Calculated properties

When the (110) surface plane of Pt2SnZr (Fm-3m, no. 225) is calculated with DFT-r2SCAN (remark: perhaps lowered by a distortion), the γ_surf is 1.1 J m-2. When the (010) surface plane of CoFePr2Si6 (Amm2, no. 38) (NM calculation) is calculated with DFT-r2SCAN, the γ_surf is 1.3 J m-2. We ran DFT-PBE on the (101) surface plane of P2Pd2Rb (I4/mmm, no. 139) (remark: perhaps lowered by a distortion) and found that its γ_surf is 0.4 J m-2. When the (100) surface plane of CsNaPd4Si4 (Amm2, no. 38) (same facet, different termination) is calculated with DFT-r2SCAN, the γ_surf is 0.5 J m-2. When the (100) surface plane of Ga2Th3 (P4/mbm, no. 127) is calculated with DFT-PBE, the γ_surf is 1.2 J m-2. When the (001) surface plane of indium oxybromide (Pmmn, no. 59) is calculated with r2SCAN+rVV10, the γ_surf is 0.1 J m-2. When the (103) surface of CaNi2Si2 (I4/mmm) (no spin) is calculated with DFT-r2SCAN, the γ_surf is 1.3 J m-2. We ran DFT-r2SCAN on the (101) surface plane of AsO25Ta9 (I-4, no. 82) (same facet, different termination) and found that its γ_surf is 1.1 J m-2.